DFT results

- tetragonal Mg2Sc2Co [I4/mmm, No. 139], (101)-oriented surface, 12.3 Å film: DFT (LDA) (remark: doubtful: it includes the strain energy of another functional's geometry) γ_surf 1.20 J/m2
- rhombohedral Sr2AsCl [R-3m, No. 166], (11-20)-oriented surface, 11.1 Å film: PBEsol+D3(BJ) (remark: doubtful: it includes the strain energy of another functional's geometry) γ_surf 0.90 J/m2
- trigonal RbLiPdF6 [P312, No. 149], (11-20)-oriented surface, 10.5 Å film: DFT (r2SCAN) γ_surf 0.90 J/m2
- monoclinic LiBeN [P21/c, No. 14], (001)-oriented surface, 11.8 Å film: DFT (r2SCAN) γ_surf 2.65 J/m2
- tetragonal HfGaAl [P4/nmm, No. 129], (100)-oriented surface, 9.6 Å film: DFT (PBEsol) γ_surf 1.82 J/m2
- tetragonal neptunium (Np) [P4/nmm, No. 129], (100)-oriented surface, 4.6 Å film: MS-B86bl (remark: doubtful: it includes the strain energy of another functional's geometry) γ_surf 2.19 J/m2
- B20 nickel monosilicide [P213, No. 198], (001)-oriented surface, 8.9 Å film: MACE-MPA-0 (machine-learned potential) γ_surf 1.24 J/m2
- tetragonal NbRh2Al [P4/mmm, No. 123], (110)-oriented surface, 8.1 Å film: DFT (LDA) (remark: doubtful: it includes the strain energy of another functional's geometry) γ_surf 2.69 J/m2
- Ni5Si [Pmmn], (001) surface, 9.8 Å film: DFT (r2SCAN) γ_surf 2.53 J/m2
- tetragonal Sr2Sb [I4/mmm, No. 139], (100)-oriented surface, 7.4 Å film: DFT (LDA) (remark: doubtful: it includes the strain energy of another functional's geometry) γ_surf 0.62 J/m2
- AgCuTl2Cl6 [I4/mmm], (100) surface, 13.7 Å film: DFT (r2SCAN) γ_surf 0.24 J/m2
- tetragonal MnAlSi [P4/nmm, No. 129], (100)-oriented surface, 9.5 Å film: MS-B86bl (remark: doubtful: it includes the strain energy of another functional's geometry) γ_surf 1.84 J/m2
- NbIr [Pmma], (001) surface, 14.5 Å film: hybrid DFT (HSE06) (remark: doubtful: it includes the strain energy of another functional's geometry) γ_surf 2.58 J/m2
- tetragonal calcium squarate (CaC4O4) [I41/amd, No. 141], (110)-oriented surface, 4.9 Å film: rVV10 (remark: doubtful: it includes the strain energy of another functional's geometry) γ_surf 0.50 J/m2
- tetragonal magnesium boron nitride (Mg3BN3) [P4/mmm, No. 123], (110)-oriented surface, 4.4 Å film: DFT (r2SCAN) γ_surf 0.84 J/m2
- tetragonal NbRh [P4/mmm, No. 123], (101)-oriented surface, 9.1 Å film: DFT (LDA) (remark: doubtful: it includes the strain energy of another functional's geometry) γ_surf 2.59 J/m2
- tetragonal Fe4Co3Pd [I41/amd, No. 141], (110)-oriented surface, 10.2 Å film: DFT (PBEsol) γ_surf 2.28 J/m2
- rhombohedral La2YSc [R3m, No. 160], (11-20)-oriented surface, 3.5 Å film: DFT (PBEsol) γ_surf 1.11 J/m2
- TaNb2VN4 [P3m1], (11-20) surface, 4.3 Å film: DFT (r2SCAN) (remark: doubtful: the cells may be in different spin or electronic states, so their differences needn't come from the stated change) γ_surf 3.19 J/m2
- rhombohedral Mn2ZnC [R-3m, No. 166], (11-20)-oriented surface, 7.0 Å film: HISS (remark: doubtful: it includes the strain energy of another functional's geometry) γ_surf 1.75 J/m2
- trigonal ordered YPt2In0.5Al0.5 [P-3m1, No. 164], (10-10)-oriented surface, 7.7 Å film: DFT (r2SCAN) γ_surf 1.74 J/m2
- monoclinic barium orthosilicate (Ba2SiO4) [P21/m, No. 11], (010)-oriented surface, 5.7 Å film: hybrid DFT (HSE06) γ_surf 0.51 J/m2
- Pd4Au4Ag [I4/mmm], (100) surface, 4.2 Å film: PET-MAD-S 1.6 (machine-learned potential) γ_surf 1.47 J/m2
- cubic Fe2CoAl [F-43m, No. 216], (110)-oriented surface, 9.9 Å film: DFT (r2SCAN) γ_surf 2.22 J/m2
- tetragonal NaLiSeO4 [I-4, No. 82], (100)-oriented surface, 5.3 Å film: SevenNet-0 (machine-learned potential) γ_surf 0.24 J/m2
- trigonal TaTi2SiC4 [P3m1, No. 156], (11-20)-oriented surface, 8.2 Å film: hybrid DFT (HSE06) (remark: doubtful: it includes the strain energy of another functional's geometry) γ_surf 1.98 J/m2
- rhombohedral SrNiCu2 [R-3m, No. 166], (10-10)-oriented surface, 5.9 Å film: r²SCAN+rVV10 γ_surf 1.57 J/m2
- orthorhombic BiInSe3 [Pnma, No. 62], (010)-oriented surface, 4.1 Å film: DFT (PBEsol) γ_surf 0.23 J/m2
- trigonal TaV3Ga2C2 [P3m1, No. 156], (11-20)-oriented surface, 4.4 Å film: DFT (r2SCAN) γ_surf 2.58 J/m2
- Ti2Ag5 [I4/mmm], (110) surface, 10.2 Å film: SevenNet-0 (machine-learned potential) γ_surf 1.08 J/m2
- tetragonal Cu2AlBS4 [I-4, No. 82], (100)-oriented surface, 10.1 Å film: DFT (LDA) (remark: doubtful: it includes the strain energy of another functional's geometry) γ_surf 1.28 J/m2
- trigonal SrBeAsH [P3m1, No. 156], (11-20)-oriented surface, 9.9 Å film: SevenNet-0 (machine-learned potential) γ_surf 0.54 J/m2